Simulation summary

ZrVPt2Se8 (P2/m) was studied in r²SCAN+rVV10, where its density of states within about 0.4 eV of the Fermi level equals 0.335 states/eV per atom, its spin polarisation near the Fermi level equals 39.67 % and its largest spin moment on one atom equals 1.530 μB.

HfPdAu (I4mm, no. 107) was studied in r²SCAN+rVV10, where its volume equals 17.3 Å³/atom.

Within HSEsol, alpha-MnSO₄ (-1.2% (001) biaxial strain) is found to have a net moment of 0.83 μB/atom.

Within r²SCAN+D3(BJ), C₈H₈OSe₂ (P-1, no. 2) (remark: doubtful) is found to have a mean electron mass of 4.95 m_e.

Ru₃Ga (Fm-3m, no. 225) was studied in DFT (LDA), where its net moment equals 0.29 μB/atom.

Within rev-vdW-DF2, ZrSn₃Te₈ (Cm, no. 8) is found to have an energy of formation of -0.28 eV/atom.

C16H6S6 (C2/c) (at 6 GPa) was studied in HSE06+D3(BJ), where its calculated band gap equals 1.54 eV.

Within DFT (PBEsol), BaBi2Sc2O7 (R32) is found to have a volume of 20.0 Å³/atom.

MoTiSiC₃ (P3m1, no. 156) was studied in PET-OMat-S (machine-learned potential) (remark: doubtful: the cell is unstable against strain in DFT), where its shear modulus (Hill average) equals 57.42 GPa, its Young's modulus (Hill average) equals 156.2 GPa, its elastic constant C11 equals 287.7 GPa, its elastic constant C12 equals 123.9 GPa, its elastic constant C13 equals 123.4 GPa and its elastic constant C33 equals 363.8 GPa.

Within PBEsol+D3, NaBrF₂ (R-3m, no. 166) (under 10 GPa) is found to have a volume of 14.7 Å³/atom.

IrNi₄ (I4/mmm, no. 139) was studied in hybrid DFT (HSE06), where its calculated band gap equals 0.00 eV.

Within DFT (PBEsol), Ir2Co8NiRh (C2) is found to have an energy of formation of 0.05 eV/atom.